Calculations on a Zn atom (bonded to 4 O; 2.51 Å from the defect) (the higher in coupling of 2 such) at interstitial H (charge -1; as a hydroxyl; nearest metals Zn at 2.5 Å, Zn at 2.5 Å, Zn at 2.6 Å, Zn at 2.6 Å and Zn at 3.1 Å) in amorphous Ga-Zn mixed oxide with a molar Ga-to-Zn ratio of 1:5 with LAK on r2SCAN geometries (remark: such values missed their lab check; a learned potential made the glass; metals trap two of the electrons, and in HSE06 such forms are almost never as stable as charge +1; includes a lasting rearrangement of the glass; the sign means little, as η is near 1) yield a ⁶⁷Zn C_Q of 26.4 MHz. Calculations on a Zn atom (bonded to 4 O; 2.62 Å from the defect) at an O vacancy (charge +2; the missing O was bonded to 1 In, 1 Ga and 2 Zn; nearest metals Zn at 2.4 Å, In at 2.4 Å, Zn at 2.6 Å, Ga at 2.8 Å and Ga at 3.6 Å) in amorphous In-Ga-Zn-O (In:Ga:Zn = 1:1:2) with LAK on r2SCAN geometries (remark: such values missed their lab check; a learned potential made the glass; includes a lasting rearrangement of the glass) yield a ⁶⁷Zn C_Q of -28.5 MHz. With HSE06 on r2SCAN geometries, we obtain for a Zn atom (bonded to 4 O at 1.92 to 2.13 Å) in amorphous In-Zn mixed oxide with a molar In-to-Zn ratio of 1:3 (defect-free, quenched sample 1) (remark: such values missed their lab check; a learned potential made the glass; the sign means little, as η is near 1) a ⁶⁷Zn C_Q of 34.3 MHz. With LAK on r2SCAN geometries, we obtain for a Zn atom (bonded to 4 O; 2.74 Å from the defect) at interstitial H (charge +1; as a hydroxyl; nearest metals Zn at 2.4 Å, Zn at 2.4 Å, Zn at 2.6 Å, Zn at 2.7 Å and Zn at 2.7 Å) in amorphous In-Zn mixed oxide with a molar In-to-Zn ratio of 1:5 (remark: such values missed their lab check; a learned potential made the glass) a ⁶⁷Zn C_Q of 28.7 MHz. With LAK on r2SCAN geometries, we obtain for a Zn atom (bonded to 5 O; 3.49 Å from the defect) at interstitial H (charge -1; as H on metal; nearest metals In at 1.9 Å, In at 1.9 Å, Zn at 3.5 Å, Zn at 3.5 Å and In at 3.6 Å) in amorphous In-Ga-Zn oxide (In:Ga:Zn = 4:2:3) (remark: such values missed their lab check; a learned potential made the glass; usually not the lowest form at this charge; includes a lasting rearrangement of the glass) a ⁶⁷Zn C_Q of 16.4 MHz. With LAK on r2SCAN geometries, we obtain for a Zn atom (with a share of the trapped electrons; neighbours O at 1.92, 1.96 and 1.98 Å; nearest metal Ga at 2.41 Å; 2.19 Å from the defect) at interstitial H (charge -1; as a hydroxyl; nearest metals Zn at 2.2 Å, Zn at 2.4 Å, Zn at 2.4 Å, Ga at 2.6 Å and In at 2.9 Å) in amorphous In-Ga-Zn-O (In:Ga:Zn = 1:1:4) (remark: such values missed their lab check; a learned potential made the glass; it may ionize in a larger cell; metals trap two of the electrons, and in HSE06 such forms are almost never as stable as charge +1) a ⁶⁷Zn C_Q of 14.5 MHz and an asymmetry parameter η of the electric field gradient tensor of 0.59. With HSE06 on r2SCAN geometries, we obtain for a Zn atom (neighbours O at 1.84, 1.87 and 1.96 Å; nearest metal Ga at 3.05 Å; 2.42 Å from the defect) at an O vacancy (charge +2; the missing O was bonded to 2 In and 1 Zn; nearest metals In at 1.9 Å, In at 2.3 Å, Zn at 2.4 Å, Ga at 3.4 Å and Ga at 3.5 Å) in amorphous InGaZnO4 (a-InGaZnO4) (remark: such values missed their lab check; a learned potential made the glass; includes a lasting rearrangement of the glass) a ⁶⁷Zn C_Q of 52.8 MHz and an asymmetry parameter η of the electric field gradient tensor of 0.42. With r2SCAN, we obtain for a Zn atom (neighbours O at 1.91, 1.94 and 2.01 Å; H at 1.68 Å; nearest metal Zn at 2.91 Å; 1.68 Å from the defect) at interstitial H (charge -1; as H on metal; nearest metals Zn at 1.7 Å, In at 2.0 Å, In at 2.8 Å, In at 3.0 Å and Zn at 3.1 Å) in amorphous In-Ga-Zn-O (In:Ga:Zn = 5:1:6) (remark: such values missed their lab check; a learned potential made the glass; usually not the lowest form at this charge) a ⁶⁷Zn C_Q of -18.0 MHz and an asymmetry parameter η of the electric field gradient tensor of 0.41. With HSE06 on r2SCAN geometries, we obtain for a Zn atom (bonded to 3 O; to 4 O without the defect; 2.88 Å from the defect) at interstitial H (charge -1; as a hydroxyl; nearest metals Zn at 2.5 Å, Ga at 2.5 Å, In at 2.6 Å, Zn at 2.6 Å and Zn at 2.9 Å) in amorphous In-Ga-Zn-O (In:Ga:Zn = 1:3:6) (remark: such values missed their lab check; a learned potential made the glass; metals trap two of the electrons, and in HSE06 such forms are almost never as stable as charge +1; includes a lasting rearrangement of the glass) a ⁶⁷Zn C_Q of 21.5 MHz. With r2SCAN, we obtain for a Zn atom (bonded to 4 O; 3.18 Å from the defect) at an O vacancy holding one H (charge +1; as H on metal; the missing O was bonded to 3 In and 1 Zn; nearest metals Zn at 2.0 Å, In at 2.2 Å, In at 2.2 Å, In at 2.7 Å and Zn at 3.3 Å) in amorphous In-Zn mixed oxide with a molar In-to-Zn ratio of 1:1 (remark: such values missed their lab check; a learned potential made the glass) a ⁶⁷Zn C_Q of -16.8 MHz and an asymmetry parameter η of the electric field gradient tensor of 0.51. With r2SCAN, we obtain for a Zn atom (bonded to 4 O; 3.55 Å from the defect) at interstitial H (charge +1; as a hydroxyl; nearest metals In at 2.6 Å, In at 2.7 Å, In at 2.8 Å, Ga at 2.8 Å and In at 2.9 Å) in amorphous In-Ga-Zn-O (In:Ga:Zn = 3:1:2) (remark: such values missed their lab check; a learned potential made the glass; the sign means little, as η is near 1) a ⁶⁷Zn C_Q of 22.3 MHz and an asymmetry parameter η of the electric field gradient tensor of 0.91. Calculations on a Zn atom (bonded to 4 O; 2.82 Å from the defect) at interstitial H (charge -1; as a hydroxyl; nearest metals Ga at 2.3 Å, Zn at 2.5 Å, In at 2.7 Å, In at 2.8 Å and Zn at 2.8 Å) in amorphous In-Ga-Zn oxide (In:Ga:Zn = 2:1:1) with HSE06 on r2SCAN geometries (remark: such values missed their lab check; a learned potential made the glass; it may ionize in a larger cell; metals trap two of the electrons, and in HSE06 such forms are almost never as stable as charge +1; includes a lasting rearrangement of the glass) yield a ⁶⁷Zn C_Q of -15.3 MHz. Calculations on a Zn atom (bonded to 5 O; 3.05 Å from the defect) at an O vacancy holding one H (charge -1; as H on metal; the missing O was bonded to 2 Ga and 2 Zn; nearest metals Zn at 1.9 Å, Ga at 2.1 Å, Ga at 2.1 Å, Zn at 2.2 Å and Zn at 3.2 Å) in amorphous Ga-Zn oxide (Ga:Zn = 1:1) with r2SCAN (remark: such values missed their lab check; a learned potential made the glass; metals trap two of the electrons, and in HSE06 such forms are almost never as stable as charge +1) yield a ⁶⁷Zn C_Q of -15.8 MHz and an asymmetry parameter η of the electric field gradient tensor of 0.84. Calculations on a Zn atom (bonded to 4 O; 3.69 Å from the defect) at interstitial H (charge -1; as H on metal; nearest metals Ga at 1.6 Å, Ga at 2.5 Å, Ga at 2.8 Å, Ga at 3.0 Å and Ga at 3.3 Å) in amorphous Ga-Zn mixed oxide with a molar Ga-to-Zn ratio of 5:1 with HSE06 on r2SCAN geometries (remark: such values missed their lab check; a learned potential made the glass; usually not the lowest form at this charge) yield a ⁶⁷Zn C_Q of 27.3 MHz. With HSE06 on r2SCAN geometries, we obtain for a Zn atom (bonded to 4 O; 3.98 Å from the defect) at an O vacancy holding one H (charge -1; as H on metal; the missing O was bonded to 1 In, 1 Ga and 1 Zn; nearest metals Zn at 1.5 Å, Ga at 1.6 Å, In at 2.4 Å, Ga at 3.1 Å and Zn at 3.3 Å) in amorphous In-Ga-Zn oxide (In:Ga:Zn = 1:3:2) (remark: such values missed their lab check; a learned potential made the glass; the structure isn't a minimum in HSE06; metals trap two of the electrons, and in HSE06 such forms are almost never as stable as charge +1) a ⁶⁷Zn C_Q of 13.2 MHz. With LAK on r2SCAN geometries, we obtain for a Zn atom (bonded to 4 O; 3.10 Å from the defect) at an O vacancy holding one H (charge -1; as H on metal; the missing O was bonded to 1 In, 1 Ga and 1 Zn; nearest metals Ga at 1.7 Å, In at 2.1 Å, Zn at 2.5 Å, Ga at 2.9 Å and Ga at 3.1 Å) in amorphous In-Ga-Zn-O (In:Ga:Zn = 1:2:1) (remark: such values missed their lab check; a learned potential made the glass; it may ionize in a larger cell; metals trap two of the electrons, and in HSE06 such forms are almost never as stable as charge +1; the sign means little, as η is near 1) a ⁶⁷Zn C_Q of -19.0 MHz.